| Formula | Space group | Theory | V/N [Å³/atom] |
|---|---|---|---|
| Sr2AmTiO6 | P4/mmm | r2SCAN | 14.1 |